Simulation summary

When In3NiSn (space group C2/m) is calculated with DFT-r2SCAN, the tin 5s occupation number per atom is 1.5, the tin 5s band centre (filled states only, Fermi level at zero) is -6.81 eV, the tin 5p occupation number per atom is 2.5 and the tin 5p band centre (filled states only, Fermi level at zero) is -3.11 eV.